Calculated properties

Calculations on C12H16Cl2AuN4O2 (P-1) with r2SCAN+D3(BJ) yield a longest Cl bond length in the first coordination shell of 2.668 Å.
Calculations on OsHBr2Cl4 (C2/m) ((100) in-plane biaxial strain of -1%) with HSE06+D3 yield a longest Cl bond length in the first coordination shell of 2.270 Å and a strain perpendicular to the (100) plane of 0.478 %.
Calculations on K2PbCl4 (potassium tetrachloroplumbate(II)) (C2/m) ((001) in-plane biaxial strain of -0.8%) with HSE06 yield a longest Cl bond length in the first coordination shell of 3.312 Å and a strain perpendicular to the (001) plane of 0.632 %.
Calculations on C2HCl5 (Pnma) (uniaxially strained by +1.6% along [001]) with r2SCAN+D3(BJ) yield a longest Cl bond length in the first coordination shell of 1.777 Å.
With r2SCAN+rVV10, we obtain for ordered Ge2ZnO2Br1.5Cl0.5 (P1) (under 4 GPa) a longest Cl bond length in the first coordination shell of 2.440 Å and a relative change in volume ΔV/V_0 of -9.061 %.
With r2SCAN+rVV10, we obtain for ordered SrPb2O2Br0.5Cl1.5 (P1) ((001) in-plane biaxial strain of -1%) a longest Cl bond length in the first coordination shell of 2.887 Å and a strain perpendicular to the (001) plane of 0.648 %.
With HSE06+D3, we obtain for CCl2F2 (CFC-12) (Fdd2) (under 2 GPa) a longest Cl bond length in the first coordination shell of 1.732 Å and a relative change in volume ΔV/V_0 of -16.75 %.
With r2SCAN+rVV10, we obtain for C12H36Cl12O6S6Tc3 (P-1) (remark: doubtful: two programs disagree under rVV10) a longest Cl bond length in the first coordination shell of 3.058 Å.
Calculations on Ce2O2Cl5 (Cmmm) (-0.75% biaxial strain in the (010) plane) with r2SCAN yield a longest Cl bond length in the first coordination shell of 3.510 Å and a strain perpendicular to the (010) plane of 0.340 %.
Calculations on C16H11ClO (P1) ((001) in-plane biaxial strain of -0.5%) with r2SCAN+D3(BJ) yield a longest Cl bond length in the first coordination shell of 1.735 Å and a strain perpendicular to the (001) plane of 0.447 %.
Calculations on AsFCl2 (Cm) (under 2 GPa) with rev-vdW-DF2 yield a longest Cl bond length in the first coordination shell of 2.254 Å and a relative change in volume ΔV/V_0 of -13.81 %.